Simulation summary

Within r2SCAN+rVV10, Ba4Co2Se4I5 (I4/m) is found to have a spin contribution to the total magnetic moment with SOC of 1.00 μB per formula unit.
TaTe2 (P-6m2) was studied in r2SCAN+rVV10, where its spin contribution to the total magnetic moment with SOC equals 0.55 μB per formula unit.
Within r2SCAN+U, Cs2PbV3F12 (C2/m) is found to have a spin contribution to the total magnetic moment with SOC of 7.00 μB per formula unit.
Ni12GaSn3 (P4/mmm) was studied in r2SCAN, where its spin contribution to the total magnetic moment with SOC equals 1.14 μB per formula unit.
La4RhAsTe2 (P2/m) was studied in r2SCAN+rVV10, where its spin contribution to the total magnetic moment with SOC equals 0.37 μB per formula unit.
Within r2SCAN+rVV10, AgI2Cl4 (Imm2) is found to have a spin contribution to the total magnetic moment with SOC of 0.17 μB per formula unit.
Sr3PaO6 (R-3) was studied in r2SCAN, where its spin contribution to the total magnetic moment with SOC equals 0.85 μB per formula unit.
Within r2SCAN, Co7Sn8 (P2/m) is found to have a spin contribution to the total magnetic moment with SOC of 6.25 μB per formula unit.
Within r2SCAN+rVV10, Y7PtBr12 (R-3) is found to have a spin contribution to the total magnetic moment with SOC of 0.99 μB per formula unit.
Ti10GaSb5 (I422) was studied in r2SCAN, where its spin contribution to the total magnetic moment with SOC equals 0.86 μB per formula unit.
Within r2SCAN+rVV10, Y7RuI12 (R-3) is found to have a spin contribution to the total magnetic moment with SOC of 1.00 μB per formula unit.
WNi15Al4 (P4/mmm) was studied in r2SCAN, where its spin contribution to the total magnetic moment with SOC equals 2.13 μB per formula unit.